Task: estimate the DFT-r2SCAN result for the Co-Pt-Ni compound CoPt6Ni5 (space group #71).
Answer: electronic density of states near the Fermi level (within about 0.4 eV) 0.978 states/eV per atom, spin polarization near the Fermi level -58.85 % and largest atomic spin magnetic moment 2.201 μ_B

Q: What does DFT-r2SCAN give for tantalum niobium silicide (TaNb2Si2) (space group #127) (+0.8% biaxial strain in the (110) plane)?
A: The unit cell dimension a is 6.716 angstrom, the lattice constant c is 3.531 angstrom, the calculated density is 8.819 g/cm^3, the mean NN distance is 2.536 angstrom, the shortest Si nearest-neighbour distance is 2.413 angstrom and the longest Si bond length in the first coordination shell is 2.698 angstrom.

Q: What does DFT-PBEsol give for BT2 (space group #12) (+2.25% shear strain between [100] and [010])?
A: The strain energy is 1.667 meV/atom and the shear stress τ is 1.898 GPa.

Task: estimate the DFT-PBEsol result for the Rh-Co-Ni compound Rh4Co5Ni (space group #187).
Answer: magnetization M 1.00 μ_B/atom

Task: estimate the MS2 result for magnesium hexafluorostannate (space group #123) (P4/mmm order with 67% unlike pairs).
Answer: calculated band gap 3.60 eV

Q: What does PET-OMat-S (machine-learned potential) give for cesium sodium ytterbium chloride (Cs2NaYbCl6) (space group #225)?
A: The V/N is 31.7 Å³/atom.

Task: estimate the rev-vdW-DF2 result for LiCdI3 (space group C2/m).
Answer: formation energy per atom -1.07 eV per atom

Task: estimate the DFT-r2SCAN result for tantalum nickel oxide (Ta3NiO8) (space group #8).
Answer: electronic density of states near the Fermi level (within about 0.4 eV) 0.191 states/eV per atom, spin polarization near the Fermi level -32.07 % and largest atomic spin magnetic moment 1.668 μ_B